Calculated properties

Compound  Symmetry  Case  experiment  Functional  Work function [eV]
Rh3SmC (111)  Pm-3m  SmRh3-terminated, with C beneath  -  r2SCAN meta-GGA  4.2
Bi2Pd2Sr (001)  P4/nmm  terminated by a half-occupied layer of Sr, with Bi beneath  -  r2SCAN+rVV10  2.6
Cr4TaHf (111)  F-43m  Ta-terminated, with Cr beneath  -  r2SCAN meta-GGA  4.1
V4MoFe  P4/mmm  (100) surface, ending in V2Mo over V2Fe  -  r2SCAN meta-GGA  3.7
Hf3TaN  Pm-3m  (100) surface, ending in HfTa over Hf2N  -  r2SCAN meta-GGA  4.2
Cu  Fm-3m  (100) surface, ending in Cu over Cu  work function = 4.5 eV (single crystal, (100) face)  r2SCAN meta-GGA  4.6
Ca3Ga3Ge3O14  P321  (11-20) surface, ending in Ga over 2 Ca  -  r2SCAN meta-GGA  3.6
MnZr5Sb3 (0001)  P-62m  terminated by a half-occupied layer of Zr, with Zr3Sb3 beneath  -  r2SCAN meta-GGA  3.2
La2Ni2In  Pbam  (010) surface, ending in La over Ni  -  r2SCAN meta-GGA  2.6
Al2Co3Si (100)  P4/mmm  terminated by a half-occupied layer of Al2Si, with 3 Co beneath  -  r2SCAN meta-GGA  4.1
HoPdGa  Pnma  (100) surface, ending in Ho over Ga  -  r2SCAN meta-GGA  2.9
Sc3Rh5B2  P4/mbm  (210) surface, ending in Sc2Rh (out of Sc3Rh3) over Sc  -  r2SCAN meta-GGA  3.6
Y4CuTe2Se  P2/m  (10-1) surface, ending in Y over TeSe  -  r2SCAN+rVV10  3.0
Zr2VFe3  R-3m  (01-12) surface, ending in half a plane of VFe over Zr  -  r2SCAN meta-GGA  3.8
InIr2RhMg2Y3 (031)  Amm2  MgIn-terminated, with RhIr2 beneath  -  r2SCAN meta-GGA  3.9
Cu3Sn  Pm-3m  (110) surface, ending in half a plane of CuSn over 2 Cu  -  r2SCAN meta-GGA  4.6